DFT results

We ran HSE06 on r2SCAN geometries on a Zn atom (bonded to 3 O; to 4 O without the defect; 1.73 Å from the defect) at an O vacancy (charge 0; the missing O was bonded to 1 In, 1 Ga and 2 Zn; nearest metals Ga at 1.7 Å, Zn at 1.7 Å, In at 2.6 Å, Zn at 2.8 Å and Ga at 3.7 Å) in a-InGaZnO₄ obtained at a quenching rate of 3 K ps⁻¹ (remark: such values missed their lab check; a learned potential made the glass) and found that its quadrupole coupling C_Q of ⁶⁷Zn is 17.9 MHz.
We ran LAK on r2SCAN geometries on an In atom (bonded to 6 O; 3.81 Å from the defect) at an O vacancy (charge +2; the missing O was bonded to 1 In and 2 Ga; nearest metals Ga at 1.7 Å, Ga at 2.1 Å, In at 2.8 Å, Zn at 3.0 Å and Ga at 3.4 Å) in amorphous mixed oxide of indium, gallium and zinc in the atomic proportions 1:4:1 (remark: such values missed their lab check, which had only other elements; a learned potential made the glass) and found that its quadrupole coupling C_Q of ¹¹⁵In is 248 MHz.
We ran DD-PBE0 on HSE06 geometries on a H interstitial in monoclinic HfO₄Zr [Pc] (polar orthorhombic phase, Hf and Zr in alternate (001) planes, charge 0, spin 1/2, about C1 symmetry, nucleus: Zr with 7 O at 2.03 to 2.29 Å, 3.55 Å from the atom with the most spin) (remark: this charge is never the stable one) and found that its net spin on the atom (in its Voronoi cell) is 0.008 electrons.
We ran r2SCAN-D4//ωB97X-D3(BJ) on an intermediate of the gas-phase ligand exchange Ti(N(CH3)2)4 + AlH(CH3)2 → TiH(N(CH3)2)3 + Al(N(CH3)2)(CH3)2 (singlet, with both the old and the new bonds) (remark: not checked against measurements) and found that its enthalpy at 298 K relative to the separated reactants is -131.6 kJ/mol.
We ran scalar-relativistic CCSD(T) on a neutral As atom interacting with a neutral In atom in vacuum (lowest electronic state found, relative to the separate atoms) (remark: not checked against measurements) and found that its interaction energy (1.3 Å apart) is 44.87 eV, its interaction energy (1.4 Å apart) is 28.82 eV, its interaction energy (1.5 Å apart) is 18.39 eV, its interaction energy (1.6 Å apart) is 11.51 eV, its interaction energy (1.8 Å apart) is 3.884 eV and its interaction energy (2 Å apart) is 0.651 eV.
When the etch step *NH + HCl(g) → Cl (on 1 Ti) + *NH-H (HCl splitting its H-Cl bond; once the site has reacted with 1 HCl) on TiN (100) surface, no adsorbates (1.16 nm² cell) is calculated with transition-state theory on r2SCAN+rVV10 (remark: not checked against measurements; a barrierless path may exist), the log10 of the rate of crossing the barrier in s⁻¹ (from the gas at 1 Torr, per free site, 250 °C) is 4.1, the log10 of the rate of crossing the barrier in s⁻¹ (from the gas at 1 Torr, per free site, 600 °C) is 3.6, the log10 of the rate constant of crossing the barrier in s⁻¹ (from the adsorbed state, 25 °C) is 4.9, the log10 of the rate constant of crossing the barrier in s⁻¹ (from the adsorbed state, 250 °C) is 8.3 and the log10 of the rate constant of crossing the barrier in s⁻¹ (from the adsorbed state, 600 °C) is 10.1.
When the gas-phase reaction Mo(NMe2)4 → Mo(NMe2)3 + NMe2 is calculated with a collision-limit estimate on ωB97M-V//PBE0-D3(BJ) (remark: not checked against measurements), the log10 of an upper bound on the high-pressure rate constant in s⁻¹ (200 °C) is -11.0, the log10 of an upper bound on the high-pressure rate constant in s⁻¹ (300 °C) is -5.5 and the log10 of an upper bound on the high-pressure rate constant in s⁻¹ (400 °C) is -1.6.
We ran r2SCAN meta-GGA on Cl at the Σ9 symmetric tilt grain boundary with [11̄0] tilt axis and (114) habit plane in fcc Cu (substituting for Cu on the boundary plane, one solute atom per 1.08 nm²) (remark: this method missed its lab check) and found that its segregation energy from a substitutional site in bulk Cu (negative if bound) is -0.31 eV.
When the gas-phase reaction VF4 + H2O → VF3(OH) + HF is calculated with transition-state theory on ωB97M(2)//PBE0-D3(BJ) (remark: not checked against measurements; the barrier from the reactants' complex may be much higher), the log10 of the rate per molecule in s⁻¹ under 100 Pa of the co-reactant (200 °C) is -0.4, the log10 of the rate per molecule in s⁻¹ under 100 Pa of the co-reactant (300 °C) is 0.2 and the log10 of the rate per molecule in s⁻¹ under 100 Pa of the co-reactant (400 °C) is 0.5.
We ran PBEsol (partly with r2SCAN force constants) + T-matrix and Boltzmann transport on a Zn interstitial in wurtzite AlN [P6₃mc] (charge +2, no free-carrier scattering, 1e20 defects/cm³, averaged over directions) (remark: the same calculation in r2SCAN missed its lab check on dopants that give free carriers; the defect's scattering is probably a little low) and found that its lattice thermal conductivity at 300 K (free paths limited by boundaries to 20 nm) is 25.0 W/(m K), its lattice thermal conductivity at 300 K (free paths limited by boundaries to 100 nm) is 47.3 W/(m K) and its lattice thermal conductivity at 300 K (free paths limited by boundaries to 1000 nm) is 71.1 W/(m K).
We ran r2SCAN with semicore states on an O atom (bonded to 2 In, 1 Ga and 1 Zn at 2.00 to 2.24 Å) in amorphous In-Ga-Zn oxide (In:Ga:Zn = 1:3:2) (defect-free, quenched sample 2) (remark: such values missed their lab check; a learned potential made the glass) and found that its quadrupole coupling C_Q of ¹⁷O is -3.15 MHz.
We ran r2SCAN meta-GGA on a freestanding (100) thin film (t = 1.95 nm) of cubic AlIr [Pm3̄m] (13 atomic layers, both faces Al-terminated, 300 K, current along [011]) (remark: not checked against measurements; the relaxation wasn't fully converged; magnetic here, unlike the bulk, perhaps spuriously) and found that its ballistic conductance per width is 8.15 G₀/nm, its ballistic conductance per cross-sectional area is 0.324 ×10¹⁵ S/m², its ratio to the bulk's ballistic conductance per area is 1.06, its ratio to the bulk's conductivity (at the same constant relaxation time) is 0.996 and its share of the ballistic conductance in the majority spin channel is 68 %.